Computed values

Q: What does r2SCAN+rVV10 give for HNMe2 adsorbed on fluorinated rutile TiO2(110), with 5.2 terminal F and 5.2 bridging F per nm² (coverage 0.87 per nm², intact) (remark: the surface is metastable, as it has a lower form)?
A: The Bader charge on the adsorbate (net, positive for electron loss) is 0.29 e and the E_vac(after adsorption) − E_vac(before adsorption) is -1.21 eV.

Q: What does r2SCAN+rVV10 give for RuO4/Si(111):CH3, with each top-layer Si bonded to a single CH3 (coverage 0.87 per nm², intact) (remark: the gap nearly closes, so it's sensitive to the cell and method; at best metastable, as a reacted form is lower in r2SCAN+rVV10)?
A: The Bader charge on the adsorbate (net, positive for electron loss) is -0.36 e, the E_vac(after adsorption) − E_vac(before adsorption) is 1.41 eV and the absolute net spin population of the adsorbate from Hirshfeld analysis is 0.35 μB.

Q: What does r2SCAN+rVV10 give for ZrCp(NMe2)3 adsorbed on α-cristobalite SiO2(101) with 4.9 single silanols per nm² (coverage 0.61 per nm², intact) (remark: at best metastable, as a reacted form is lower in r2SCAN+rVV10)?
A: The Bader charge on the adsorbate (net, positive for electron loss) is 0.18 e and the E_vac(after adsorption) − E_vac(before adsorption) is -1.00 eV.

Q: What does rev-vdW-DF2 give for Ru(10-15) with adsorbed CH3CO?
A: The Bader charge on the adsorbate (net) is -0.59 e, the ΔWF on adsorption, 1.35 nm² per adsorbate is -0.09 eV and the highest harmonic vibrational frequency of the adsorbate is 3020 cm-1.

Q: What does rev-vdW-DF2 give for adsorbed atomic B on Si-terminated TaSi2(10-12)?
A: The Bader charge on the adsorbate (net) is -1.74 e, the ΔWF on adsorption, 1.53 nm² per adsorbate is -0.09 eV and the highest harmonic vibrational frequency of the adsorbate is 623 cm-1.

Task: estimate the rev-vdW-DF2 result for adsorbed CHCO on Rh(111) with preadsorbed CH3C at 6.0 per nm² (1.01 nm² cell).
Answer: Bader charge on the adsorbate (net) -0.47 e, ΔΦ (after minus before adsorption) 0.31 eV and highest harmonic vibrational frequency of the adsorbate 2962 cm-1

Task: estimate the rev-vdW-DF2 result for Al(N(CH3)3) adsorbed on Mo(110).
Answer: Bader charge on the adsorbate (net) 0.82 e, ΔWF on adsorption, 1.12 nm² per adsorbate -1.76 eV and highest harmonic vibrational frequency of the adsorbate 3039 cm-1

Q: What does rev-vdW-DF2 give for CHCC adsorbed on Mo/Si-terminated tetragonal MoSi2(110)?
A: The Bader charge on the adsorbate (net) is -1.79 e, the ΔWF on adsorption, 1.25 nm² per adsorbate is -0.08 eV and the highest harmonic vibrational frequency of the adsorbate is 3227 cm-1.

Task: estimate the r2SCAN+rVV10 result for HNEt2 adsorbed on fluorinated monoclinic HfO2(-111), with 18.3 F per nm² (coverage 0.76 per nm², intact) (remark: the surface is metastable, as it has a lower form; a bond of the surface opens).
Answer: Bader charge on the adsorbate (net, positive for electron loss) 0.17 e and E_vac(after adsorption) − E_vac(before adsorption) -0.73 eV

Task: estimate the r2SCAN+rVV10 result for GeCl4 on the bare p(2×2)-reconstructed Ge(100) surface with buckled dimers (coverage 0.78 per nm², intact) (remark: at best metastable, as a reacted form is lower in r2SCAN+rVV10).
Answer: Bader charge on the adsorbate (net, positive for electron loss) -0.04 e and E_vac(after adsorption) − E_vac(before adsorption) -0.20 eV

Task: estimate the rev-vdW-DF2 result for Sc(CH3NCH2)(N(CH3)2)2 adsorbed on Al/Sc-terminated Al3Sc(111).
Answer: Bader charge on the adsorbate (net) -1.15 e, ΔWF on adsorption, 2.03 nm² per adsorbate -0.66 eV and highest harmonic vibrational frequency of the adsorbate 2983 cm-1

Q: What does rev-vdW-DF2 give for CH3C(CH2)(CH3)NH2 adsorbed on Cu(111)?
A: The Bader charge on the adsorbate (net) is -0.17 e, the ΔWF on adsorption, 0.9 nm² per adsorbate is -1.13 eV and the highest harmonic vibrational frequency of the adsorbate is 3376 cm-1.

Task: estimate the rev-vdW-DF2 result for TaNI3 adsorbed on N-terminated ε-TaN(10-11) (remark: some starts fell apart, so it may be short-lived).
Answer: Bader charge on the adsorbate (net) -0.92 e, ΔWF on adsorption, 1.12 nm² per adsorbate 0.36 eV and highest harmonic vibrational frequency of the adsorbate 727 cm-1

Q: What does rev-vdW-DF2 give for CH2C(O)CHCC adsorbed on the (111) facet of CoSi2 with Si as the terminating layer?
A: The Bader charge on the adsorbate (net) is -2.69 e, the ΔWF on adsorption, 1.12 nm² per adsorbate is -0.51 eV and the highest harmonic vibrational frequency of the adsorbate is 3103 cm-1.

Q: What does r2SCAN+rVV10 give for SiMe3(NMe2) adsorbed on hydroxylated hexagonal La2O3(0001), with 10.0 OH per nm² (coverage 0.83 per nm², intact) (remark: one of several forms of this termination; the surface is metastable, as it has a lower form)?
A: The Bader charge on the adsorbate (net, positive for electron loss) is 0.01 e and the E_vac(after adsorption) − E_vac(before adsorption) is -0.22 eV.

Q: What does r2SCAN+rVV10 give for HfCl4 adsorbate on TiN(111) capped with a saturated NH layer in place of the next N layer (coverage 1.08 per nm², intact) (remark: an idealized termination)?
A: The Bader charge on the adsorbate (net, positive for electron loss) is -0.19 e and the change in surface work function due to the adsorbate is 3.31 eV.

Task: estimate the r2SCAN+rVV10 result for EtNH2 adsorbed on bare Ir(111) (coverage 0.98 per nm², intact).
Answer: Bader charge on the adsorbate (net, positive for electron loss) 0.23 e and change in surface work function due to the adsorbate -1.29 eV

Q: What does r2SCAN+rVV10 give for Zr(NEt2)4 adsorbed on hydroxylated α-Al2O3(0001), with 15.3 bridging OH per nm² (coverage 0.73 per nm², intact)?
A: The Bader charge on the adsorbate (net, positive for electron loss) is 0.01 e and the E_vac(after adsorption) − E_vac(before adsorption) is 0.01 eV.

Q: What does rev-vdW-DF2 give for Hf(NH)Br adsorbed on Hf/N-terminated HfN(100) (remark: the program warned about an electronic state)?
A: The Bader charge on the adsorbate (net) is -0.59 e, the ΔWF on adsorption, 1.03 nm² per adsorbate is 0.52 eV and the highest harmonic vibrational frequency of the adsorbate is 3442 cm-1.

Task: estimate the rev-vdW-DF2 result for W(110) with adsorbed CCH2CH2CH(O)CHC.
Answer: Bader charge on the adsorbate (net) -2.61 e, ΔWF on adsorption, 1.14 nm² per adsorbate -0.77 eV and highest harmonic vibrational frequency of the adsorbate 2994 cm-1

Q: What does r2SCAN+rVV10 give for Si(OEt)4 adsorbed on bare NiAl(110) (coverage 1.08 per nm², intact) (remark: partly dissociated, with a bond stretched by over 18%)?
A: The Bader charge on the adsorbate (net, positive for electron loss) is -1.10 e and the change in surface work function due to the adsorbate is -1.46 eV.

Task: estimate the r2SCAN+rVV10 result for 3-hexyne adsorbed on Co(0001), with a full layer of H in fcc hollows (coverage 1.19 per nm², intact) (remark: at best metastable, as a reacted form is lower in r2SCAN+rVV10).
Answer: Bader charge on the adsorbate (net, positive for electron loss) -0.37 e, change in surface work function due to the adsorbate -0.75 eV and absolute net spin population of the adsorbate from Hirshfeld analysis 0.10 μB

Task: estimate the rev-vdW-DF2 result for adsorbed atomic C on Al-terminated RuAl(100).
Answer: Bader charge on the adsorbate (net) -2.50 e, ΔWF on adsorption, 1.07 nm² per adsorbate 0.45 eV and highest harmonic vibrational frequency of the adsorbate 504 cm-1

Task: estimate the r2SCAN+rVV10 result for AcOH adsorbed on the bare GaN(10-10) surface (coverage 1.01 per nm², intact) (remark: at best metastable, as a reacted form is lower in r2SCAN+rVV10).
Answer: Bader charge on the adsorbate (net, positive for electron loss) -0.36 e and E_vac(after adsorption) − E_vac(before adsorption) 0.56 eV

Q: What does r2SCAN+rVV10 give for GaMe3 adsorbed on hydroxylated monoclinic ZrO2(-111), with 4.5 bridging OH per nm² (coverage 0.75 per nm², intact) (remark: a bond of the surface opens)?
A: The Bader charge on the adsorbate (net, positive for electron loss) is -0.05 e and the E_vac(after adsorption) − E_vac(before adsorption) is 0.49 eV.

Task: estimate the rev-vdW-DF2 result for CHCC adsorbed on the (110) facet of Al3Ta with Al as the terminating layer.
Answer: Bader charge on the adsorbate (net) -2.86 e, ΔWF on adsorption, 1.4 nm² per adsorbate 0.12 eV and highest harmonic vibrational frequency of the adsorbate 2948 cm-1

Q: What does rev-vdW-DF2 give for atomic B adsorbed on Si-terminated C54-TiSi2(111) (remark: the surface itself rearranges)?
A: The Bader charge on the adsorbate (net) is -2.04 e, the ΔWF on adsorption, 1.36 nm² per adsorbate is 0.09 eV and the highest harmonic vibrational frequency of the adsorbate is 756 cm-1.

Q: What does r2SCAN+rVV10 give for N-(trimethylsilyl)dimethylamine on clean Al(111) (coverage 0.91 per nm², intact) (remark: some Bader basins are ill defined)?
A: The Bader charge on the adsorbate (net, positive for electron loss) is -0.15 e.

Q: What does r2SCAN+rVV10 give for Pd(111) with adsorbed NH3 and no other surface species or termination layer (coverage 0.95 per nm², intact)?
A: The Bader charge on the adsorbate (net, positive for electron loss) is 0.19 e and the change in surface work function due to the adsorbate is -0.94 eV.

Task: estimate the rev-vdW-DF2 result for COOH adsorbed on Ru/Si-terminated CsCl-type RuSi(110).
Answer: Bader charge on the adsorbate (net) -0.63 e, ΔWF on adsorption, 0.97 nm² per adsorbate -0.04 eV and highest harmonic vibrational frequency of the adsorbate 3588 cm-1

Task: estimate the r2SCAN+rVV10 result for MeSH adsorbed on amorphous Si3N4 with 4.3 NH2 and 4.3 NH per nm² (coverage 0.86 per nm², intact) (remark: one small patch, and a learned potential made the glass; the surface is metastable, as it has a lower form).
Answer: Bader charge on the adsorbate (net, positive for electron loss) -0.04 e and E_vac(after adsorption) − E_vac(before adsorption) 0.19 eV

Task: estimate the r2SCAN+rVV10 result for atomic O adsorbed on fluorinated rutile GeO2(110), with 5.6 terminal F and 5.6 bridging F per nm² (coverage 0.93 per nm²).
Answer: Bader charge on the adsorbate (net, positive for electron loss) -0.49 e, E_vac(after adsorption) − E_vac(before adsorption) 0.15 eV and absolute net spin population of the adsorbate from Hirshfeld analysis 0.00 μB